Calculated properties

Crystal	System	Functional	Remark	RA_doped − RA_clean [fΩ m²]	ASR (area-specific resistance) [fΩ m²]	Mean electron reflectivity [%]	Landauer–Büttiker conductance per unit area [×10¹⁵ S/m²]
O at the Σ11 (332)[1-10] symmetric tilt grain boundary in fcc Cu	interstitial, 3.34 solute atoms per nm²	LAK + Landauer transport	the same calculation in r2SCAN missed its lab check on pure metals' clean boundaries; may not be converged	0.293	0.480	35.0	0.7291
C solute at the (11-21)[1-100] STGB in hcp Ru	interstitial, 4.77 solute atoms per nm²	PBEsol + Landauer transport	the same calculation in r2SCAN missed its lab check on pure metals' clean boundaries	0.247	0.645	50.2	0.7789
S substituting for Si at the Σ3 (112)[1-10] symmetric tilt grain boundary in fluorite CoSi2	2.89 solute atoms per nm²	r²SCAN + Landauer transport	this method missed its lab check on pure metals' clean boundaries; the solute changed the boundary's structure; may not be converged	-0.34	1.36	52.6	0.3853
P at the Σ7 (321)[-111] symmetric tilt grain boundary in bcc Mo	substituting for Mo, 5.38 solute atoms per nm²	r²SCAN + Landauer transport	this method missed its lab check on pure metals' clean boundaries; the solute changed the boundary's structure; may not be converged	0.321	1.09	56.4	0.5187
twinned bicrystal of MnP-type NiSi with carbon in the interstices of its (110) twin boundary	2.94 solute atoms per nm²	PBEsol + Landauer transport	the same calculation in r2SCAN missed its lab check on pure metals' clean boundaries	1.13	2.27	58.3	0.2568
C_i at the (113) twin boundary in TiSi2 (C54)	1.4 solute atoms per nm², with a the shortest axis and c the longest	r²SCAN + Landauer transport	this method missed its lab check on pure metals' clean boundaries; may not be converged	0.17	1.84	52.5	0.2854
aluminum at a Σ7 (321)[-111] symmetrical tilt grain boundary in face-centered cubic rhodium	substituting for Rh, 1.23 solute atoms per nm²	LAK + Landauer transport	the same calculation in r2SCAN missed its lab check on pure metals' clean boundaries; may not be converged	-0.008	0.486	53.1	1.092
C interstitial at the Σ3 (112)[1-10] symmetric tilt grain boundary of CsCl-type NiAl	4.98 solute atoms per nm²	r²SCAN + Landauer transport	this method missed its lab check on pure metals' clean boundaries	0.504	0.794	45.4	0.5716